DFT results

Crystal; System; Theory; Remark; Bond length O-Cu [Å]; Bond length O-C (to the adsorbate) [Å]; Bond length O-Ga (to the adsorbate) [Å]
pristine Cu2O(111); "surface O atom (bonded to Cu, and to C and Ga of the adsorbate; 1.1 Å above the adsorbate-free surface's top heavy atom) beside reacted GaMe3 (split into C2H6Ga (on O) and CH3O (with O from the slab, with no bond to the surface)), 0.81 nm⁻² coverage"; r²SCAN+rVV10; "another termination may be more stable; the surface is metastable, as it has a lower form; includes a rearrangement of the slab; other products may be lower"; 1.84; 1.43; 1.98